Calculations on substitutional boron on the silicon site in post-perovskite MgSiO$_{3}$ (substitution level 1/12) with PBEsol yield a computed widest gap near the Fermi level of 4.520 eV and a computed gap between filled and empty levels of 0.000 eV. As measured, undoped MgSiO3 (enstatite, Pbca) has a band gap of 8.8 eV (300 K, normal-incidence specular reflectance).
Calculations on the (010) facet of Fe$_{2}$Ca$_{2}$Ge$_{2}$N [C2/m] (t$_{film}$ = 3.9 Å) with r²SCAN yield a mean distance to the nearest neighbour of 2.078 Å, a distance between the film's outermost nuclei of 2.381 Å and a shortest distance between two atoms of 1.677 Å.
With HSE06, we obtain for substitutional cadmium on the aluminum site (next to 8 Al, 2 Cu and 2 Ti) in Al$_{9}$CuAgTi [P4mm] (substitution level 1/36) a substitution energy of 0.5 eV.
Calculations on a neutral In vacancy (site 2 of 6) in In6P2AsSb3 [Pmm2] (24-atom cell, from the pure elements) with MACE-MPA-0+D3(BJ) (machine-learned potential) yield a formation energy of 2.0 eV.